{"formula": "aluminum (Al)", "sg": "No. 225", "case": "unsupported nanowire of diameter 1.27 nm with its axis along [100], made, 32-atom repeat unit", "xc": "PBEsol on rescaled r2SCAN geometries", "remark": "not checked against measurements", "excess energy over the bulk crystal (0 K) [eV/atom]": 0.389, "excess energy per nominal surface area (0 K) [J/m²]": 1.23}